Simulation summary

TiSc$_{2}$C$_{2}$ (C2/c, no. 15) by DFT (r2SCAN) -> average Ti-site bond length (4 nearest neighbors) 2.119 Å